Computed values

Calculations on SnGeSe2 in C2 with optB88-vdW yield a calculated band-gap energy of 0.0 eV. With GLLB-SC, we obtain for TaY3O7 in Cmcm, orthorhombic (under biaxial strain of -3% in the (010) plane, other dimensions fixed) a calculated band-gap energy of 5.8 eV.